DFT results

With PBEsol, we obtain for Ba2 Hf1 O10 Si2 Zr1 [P-1] an average nearest-neighbor distance of 1.844 Å, a length of lattice vector b of 5.875 Å and a mean Zr–neighbor distance (6 nearest neighbors) of 2.104 Å.
With SevenNet-l3i5 (machine-learned potential), we obtain for Hg2 S5 Zn3 [R3m] (+1% uniaxial strain along [11-20]) a lowest optical phonon frequency at Γ (imaginary shown as negative) of 24.36 cm⁻¹.
With PBEsol, we obtain for Ag1 N2 Pd1 [R-3m] (remark: without LO-TO splitting) a highest optical phonon frequency at Γ of 653 cm⁻¹.
With AM05, we obtain for Ni2 Ti1 W1 Zn2 [P-3m1] a density of states within about 0.2 eV of the Fermi energy of 0.425 states/eV per atom.